Computed values

R8 Si in R-3, no. 148; r2SCAN (remark: doubtful: it includes the strain energy of another functional's geometry); E − E_lonsdaleite 176.4 meV/atom
R8 Ge in R-3, no. 148; PW91 (remark: doubtful: it includes the strain energy of another functional's geometry); E − E_lonsdaleite 128.7 meV/atom